1. CHCC(ads) on Cu(111): r2SCAN+rVV10//rev-vdW-DF2 (remark: the same calculation in rev-vdW-DF2 missed its lab check) formation energy with CH₄(g) and H₂(g) as reference states 6.16 eV
2. CHCHCHCO(ads) on Rh(211): optB88-vdW//rev-vdW-DF2 (remark: the same calculation in rev-vdW-DF2 missed its lab check) formation energy (gas-phase references: CH₄, H₂O, H₂) 3.75 eV
3. COH(ads) on Ir(211): r2SCAN+rVV10//rev-vdW-DF2 (remark: the same calculation in rev-vdW-DF2 missed its lab check) formation energy (gas-phase references: CH₄, H₂O, H₂) 0.70 eV
4. SiF2I adsorbed on Ni/Si-terminated NiSi(010) (axes b < a < c): RPBE//rev-vdW-DF2 (remark: the same calculation in rev-vdW-DF2 missed its lab check) formation energy ΔEf with respect to gaseous HF, SiH₄, HI and H₂ -3.20 eV
5. acac adsorbed on Ru(0001), acac: acetylacetonate: rev-vdW-DF2 (remark: this method missed its lab check) formation energy (gas-phase references: CH₄, H₂O, H₂) 3.55 eV
6. AlHCp adsorbed on Al-terminated γ-TiAl(110): rev-vdW-DF2 (remark: this method missed its lab check) formation energy E_f with respect to solid aluminum and gaseous CH₄ and H₂ 4.58 eV
7. CHC(C)O adsorbed on Mo(110): optB88-vdW//rev-vdW-DF2 (remark: the same calculation in rev-vdW-DF2 missed its lab check) formation energy (gas-phase references: CH₄, H₂O, H₂) 2.95 eV
8. oxygen interstitial in melt-quenched amorphous InGaZnO₄ (3 K/ps), at a site where it rests at charge 0 as a peroxide ion, with O bonded to Zn at 2.08 Å, Ga at 2.20 Å, Zn at 2.21 Å, and O bonded to Ga at 1.93 Å, In at 2.20 Å, Fermi level at the conduction band minimum, against ½O2: HSE06 (relaxed in HSE06) (remark: a learned potential made the glass; not checked against measurements, and a related check on crystals missed; one site in one model) defect formation energy, q = 0 0.74 eV, defect formation energy, q = -1 -0.04 eV, defect formation energy, q = -2 -0.76 eV
9. water interstitial (H2O or 2 OH) in amorphous In-Ga-Zn oxide of atomic ratio In:Ga:Zn = 2:3:1, at a site beside a void where it rests at charge 0 as two hydroxyls, with O bonded to In at 2.09 Å, In at 2.21 Å, and O bonded to Zn at 1.94 Å, In at 2.14 Å, Fermi level at the conduction band minimum, against water vapour: HSE06 (relaxed in HSE06) (remark: a learned potential made the glass; not checked against measurements, and a related check on crystals missed; without dispersion; one site in one model) defect formation energy, q = 0 -0.72 eV
10. CoSi₂(110) slab, Co/Si-terminated, with adsorbed atomic O: r2SCAN+rVV10//rev-vdW-DF2 (remark: the same calculation in rev-vdW-DF2 missed its lab check) formation energy with H₂O(g) and H₂(g) as reference states -1.37 eV
11. CH₃C(CH₂)C(CH₂)CH₂ adspecies on the Al termination of RuAl(100): rev-vdW-DF2 (remark: this method missed its lab check) formation energy with CH₄(g) and H₂(g) as reference states 4.30 eV
12. one added water molecule (whole or as two hydroxyls) in amorphous In-Zn oxide (In:Zn = 5:1), at a site beside a void where it rests at charge 0 as two hydroxyls, with O bonded to Zn at 2.01 Å, Zn at 2.06 Å, In at 2.16 Å, and O bonded to In at 2.25 Å, In at 2.27 Å, In at 2.28 Å, Fermi level at the conduction band minimum, against water vapour: DD-PBE0 (remark: a learned potential made the glass; not checked against measurements, and a related check on crystals missed; without dispersion; one site in one model; includes a lasting rearrangement of the glass) defect formation energy, q = 0 -1.30 eV
13. missing O atom near the interface of Al₂O₃ on In₀.₅Ga₀.₅As(001) terminated by cations, 5.8 Å into the amorphous Al2O3 from interface 2, the lower cation-terminated (001) face of In0.5Ga0.5As against Al2O3, at a site bonded to 3 Al, Fermi level at the VBM of In0.5Ga0.5As, against O2 molecules: r²SCAN (remark: one site in one model; not checked against measurements) formation energy (q = 0) 6.53 eV
14. CHNH adsorbed on Si-terminated TaSi2(10-12): optB88-vdW//rev-vdW-DF2 (remark: the same calculation in rev-vdW-DF2 missed its lab check) formation energy (gas-phase references: CH₄, NH₃, H₂) 0.83 eV
15. CH₂CN on Co/Si-terminated CoSi(100): RPBE//rev-vdW-DF2 (remark: the same calculation in rev-vdW-DF2 missed its lab check) formation energy (gas-phase references: CH₄, NH₃, H₂) 3.65 eV
16. Sc(cyclo[CCHCHCHCH]) adsorbed on Sc/Si-terminated ScSi(010) (axes c < a < b): rev-vdW-DF2 (remark: this method missed its lab check; the program warned about an electronic state) formation energy E_f with respect to solid scandium and gaseous CH₄ and H₂ 4.76 eV
17. Pt(CH3C(O)CHC(CH2)O) adsorbed on Pt(111): optB88-vdW//rev-vdW-DF2 (remark: the same calculation in rev-vdW-DF2 missed its lab check) formation energy taking Pt(s), CH₄(g), H₂O(g) and H₂(g) as the reference states 5.42 eV
18. fluorine-on-oxygen substitutional defect in amorphous indium-gallium-zinc oxide (In:Ga:Zn molar ratio of 1:4:1), at an O site originally bonded to Ga at 1.91 Å, Zn at 1.92 Å, In at 2.44 Å, Fermi level at the conduction band minimum, against ½F2 and ½O2: HSE06 (relaxed in HSE06) (remark: a learned potential made the glass; not checked against measurements; one site in one model) defect formation energy, q = +1 -0.89 eV, defect formation energy, q = -1 -0.09 eV
19. Ta((CH3)3CN)(N(CH3)2)2(NH) adsorbed on N-terminated ε-TaN(10-11): rev-vdW-DF2 (remark: this method missed its lab check) formation energy taking Ta(s), CH₄(g), NH₃(g) and H₂(g) as the reference states 1.19 eV
20. chlorine-on-oxygen substitutional defect in amorphous indium-gallium-zinc oxide (In:Ga:Zn molar ratio of 3:2:1), at an O site originally bonded to Ga at 1.82 Å, Zn at 1.88 Å, In at 2.14 Å, Fermi level at the conduction band minimum, against ½Cl2 and ½O2: HSE06 (relaxed in HSE06) (remark: a learned potential made the glass; not checked against measurements; one site in one model) defect formation energy, q = +1 2.15 eV, defect formation energy, q = -1 4.03 eV
21. O vacancy near the nitrided SiO₂/4H-SiC interface (polar faces), 5.4 Å into the amorphous SiO2 from interface 2, the C face, (000-1), of 4H-SiC against nitrided SiO2, at a site bonded to 2 Si, Fermi level at the VBM of 4H-SiC, against O2 molecules: HSE06 (remark: one site in one model; a lower state of another sort isn't counted; not converged with the cell's size; not checked against measurements) formation energy (q = +2) 4.34 eV
22. Ti(HN(CH3)2)(N(CH3)2)(NH) adsorbed on N/Ti-terminated TiN(100): optB88-vdW//rev-vdW-DF2 (remark: the same calculation in rev-vdW-DF2 missed its lab check) formation energy taking Ti(s), CH₄(g), NH₃(g) and H₂(g) as the reference states 0.72 eV
23. F_i in a-Ga-Zn-O (Ga:Zn = 1:1), at a site where it rests at charge -1 as a fluoride ion, with F bonded to Zn at 1.96 Å, Zn at 2.09 Å, Fermi level at the conduction band minimum, against ½F2: HISS (remark: a learned potential made the glass; not checked against measurements; one site in one model) defect formation energy, q = -1 -4.06 eV
24. CH₃CH₂C adspecies on the Si termination of Mo₃Si(110): r2SCAN+rVV10//rev-vdW-DF2 (remark: the same calculation in rev-vdW-DF2 missed its lab check) formation energy with CH₄(g) and H₂(g) as reference states 2.68 eV
25. Si₂ on Al/Rh-terminated RhAl(110): RPBE//rev-vdW-DF2 (remark: the same calculation in rev-vdW-DF2 missed its lab check; an adsorbate's atoms are at most weakly bonded to each other) formation energy with SiH₄(g) and H₂(g) as reference states -0.28 eV
26. nitrogen-on-oxygen substitutional defect in amorphous indium-gallium-zinc oxide (In:Ga:Zn molar ratio of 2:1:2), at an O site originally bonded to Zn at 2.03 Å, Zn at 2.08 Å, In at 2.11 Å, In at 2.25 Å, Fermi level at the conduction band minimum, against ½N2 and ½O2: r²SCAN (remark: a learned potential made the glass; not checked against measurements, and a related check on crystals missed; one site in one model) defect formation energy, q = -1 4.15 eV
27. oxygen interstitial (O_i) in a-In-Ga-Zn-O with In:Ga:Zn = 3:1:1, at a site where it rests at charge 0 as a peroxide ion, with O bonded to Ga at 1.95 Å, Zn at 2.14 Å, In at 2.30 Å, and O bonded to Zn at 2.09 Å, In at 2.26 Å, In at 2.43 Å, Fermi level at the conduction band minimum, against ½O2: HSE06 (relaxed in HSE06) (remark: a learned potential made the glass; not checked against measurements, and a related check on crystals missed; one site in one model) defect formation energy, q = 0 1.00 eV
28. NH on a tetragonal MoSi₂(110) surface terminated by both Mo and Si atoms: optB88-vdW//rev-vdW-DF2 (remark: the same calculation in rev-vdW-DF2 missed its lab check) formation energy with NH₃(g) and H₂(g) as reference states -0.93 eV
29. fluorine-on-oxygen substitutional defect in amorphous indium-gallium-zinc oxide (In:Ga:Zn molar ratio of 1:1:2), at an O site originally bonded to In at 2.04 Å, Zn at 2.07 Å, Zn at 2.10 Å, In at 2.17 Å, Fermi level at the conduction band minimum, against ½F2 and ½O2: DD-PBE0 (remark: a learned potential made the glass; not checked against measurements; one site in one model) defect formation energy, q = +1 -0.44 eV, defect formation energy, q = -1 -0.98 eV
30. O vacancy near the SiO₂/Si₀.₇₅Ge₀.₂₅(110) interface, with Si₀.₇₅Ge₀.₂₅ strained to Si, 2.6 Å into the amorphous SiO2 from interface 2, at a site bonded to 2 Si, Fermi level at the VBM of Si0.75Ge0.25, against O2 molecules: HISS (remark: one site in one model; probably a metastable form; not checked against measurements) formation energy (q = +2) 6.45 eV, formation energy (q = +1) 7.15 eV
31. IrH adsorbed on Si-terminated IrSi(011) (axes b < a < c): optB88-vdW//rev-vdW-DF2 (remark: the same calculation in rev-vdW-DF2 missed its lab check) formation energy with respect to solid Ir and gas-phase H₂ 0.59 eV
32. Cl on O's site in amorphous In-Ga-Zn oxide (In:Ga:Zn = 1:2:1), at an O site originally bonded to Ga at 1.84 Å, Ga at 1.93 Å, In at 2.10 Å, Zn at 2.30 Å, Fermi level at the conduction band minimum, against ½Cl2 and ½O2: HSE06 (remark: a learned potential made the glass; not checked against measurements; one site in one model; includes a lasting rearrangement of the glass) defect formation energy, q = +1 2.29 eV